Simulation summary

r²SCAN+D3(BJ) predicts that As$_{4}$O$_{7}$Te in P$\bar{1}$ has a CBM effective mass of 1.63 m0. Experiment gives WO3 (P21/c) an electron mass of 0.9 m_e (298 K, approximate value). DFT-PBEsol predicts that tungsten(VI) oxide in Pm$\bar{3}$m (remark: doubtful) has a CBM effective mass of 0.23 m0. HSE06+D3 gives C$_{18}$H$_{12}$N$_{4}$ in P$\bar{1}$ (external pressure of 1 GPa) a CBM effective mass of 1.21 m0. DFT (LDA) gives CsSe$_{3}$ in P$\bar{1}$ (uniaxial strain ∥ [001]: +2.4%, transverse dimensions constant) a CBM effective mass of 1.04 m0. rVV10 gives CBr3F3Ge in C2/m (at 1 GPa) a CBM effective mass of 1.54 m0. rev-vdW-DF2 predicts that AuI$_{4}$Li$_{3}$ in Amm2 has a CBM effective mass of 0.24 m0. vdW-DF2 gives HfO$_{8}$Sn$_{3}$ in C222 (in the unit cell of Sn$_{3}$GeO$_{8}$) a CBM effective mass of 0.29 m0. DFT-HSE06 predicts that Cd$_{3}$MgS$_{6}$Zn$_{2}$ in P3m1 has a CBM effective mass of 0.21 m0. r²SCAN+D3(BJ) gives alpha-nitrogen (N) (external pressure of 0.5 GPa) (remark: doubtful: the pseudopotential, basis or grid may have caused an error) a CBM effective mass of 1.50 m0. r²SCAN+D3(BJ)-ATM predicts that C24H16S2 in P21/c (at 1 GPa) has a CBM effective mass of 1.93 m0. r²SCAN+D3(BJ) gives Ga$_{2}$STe$_{2}$ in C2/m (strained +2.4% in shear between [001] and [010]) (remark: doubtful) a CBM effective mass of 0.30 m0. DFT-HSE06 gives AuBSe2 in I-42d a CBM effective mass of 0.13 m0.